Computed values

rhombohedral Al4AgCo in R-3m, no. 166, Ga incorporated on the Co sublattice, 1 in 4 by GGA-PBE (remark: doubtful) -> substitution energy E_sub 0.8 eV
orthorhombic nickel trialuminide in Pnma, no. 62, (010) slab, 11.0 Å film by GGA-PBEsol -> density of states N(E) averaged over approximately EF ± 0.2 eV 0.349 states/eV per atom
huanzalaite (magnesium wolframate) by GGA-PBE -> heat of formation -2.4 eV atom⁻¹ [experimental value: formation enthalpy -366.3 kcal/mol (298 K)]
hexagonal MoSeTe in P6_3mc, no. 186, 2D sheet, 3 layers by HSE06@PBE (remark: doubtful: the step to a band edge, which was taken from another method's bands, may not hold here) -> E_vac − E_CBM 4.9 eV